formula, space group, system, theory, remark, result
non-crystalline InGaZnO4, -, "O atom (bonded to 1 Ga and 2 Zn; 3.76 Å from the defect) at an O vacancy (charge 0; the missing O was bonded to 3 In and 1 Ga; nearest metals In at 1.8 Å, In at 2.0 Å, In at 2.2 Å, Ga at 2.4 Å and Ga at 3.3 Å)", r²SCAN, not checked against measurements; a learned potential made the glass; with the core hole its sign may differ, "initial-state O 1s core-level shift (CLS) from the mean O binding energy in the defect-free film -0.77 eV; O 1s binding energy shift without final-state effects, relative to the same atom in the absence of the defect -0.03 eV"
amorphous SiO2 surface with OH at an areal density of 4.1 nm⁻², -, "N atom (in a molecule with no bond to the surface; bonded to H, C and Si; accepting an H bond from O) of intact adsorbed SiH2(NHtBu)2, areal coverage of 0.69 per square nanometer", r2SCAN+rVV10, "one small patch, and a learned potential made the glass; the surface is metastable, as it has a lower form", d_N-H 1.02 Å; d_N-C 1.49 Å; d_N-Si 1.74 Å; H···A contact length of the accepted hydrogen bond (D = O) 1.78 Å; Δz above the uppermost heavy atom of the adsorbate-free surface 0.3 Å
"180° polarization domain wall on the (100) plane of orthorhombic HfO2 (space group No. 29, Pca2_1)", -, "tetragonal distortion pattern preserved, polar layers offset by half a unit cell, strain perpendicular to the polar axis of 0% along a and -3% along b", r²SCAN, not checked against measurements, "change in polarization across the wall, with oxygen staying in its cation tetrahedron 114.9 μC cm⁻²"
hydrogen ingress at the stepped (321) face of molybdenum, -, "θ_H = 1.8 atoms/nm², lowest subsurface minimum ≤ 2.15 Å deep → lowest minimum 2.15–4.3 Å deep, tunneling excluded", BEEF-vdW + harmonic transition-state theory on rescaled rev-vdW-DF2 geometries and vibrations, -, log₁₀(k/s⁻¹) at 200 °C 11.1; log₁₀(k/s⁻¹) at 300 °C 11.5; log₁₀(k/s⁻¹) at 400 °C 11.8
diamond cubic Si, Fd-3m, "Sn on Si's site next to Zn on Si's site, charge -1, spin 1/2, about C3v symmetry, nucleus: Si with 4 Si at 2.35 to 2.36 Å, 3.91 Å from the atom with the most spin, mean of 3 alike", PBEsol on HSE06 geometries, the isotropic part lacks core polarization, isotropic HFCC of ²⁹Si -12.0 MHz; anisotropic ²⁹Si hyperfine constant b (A∥ = a + 2b) -3.57 MHz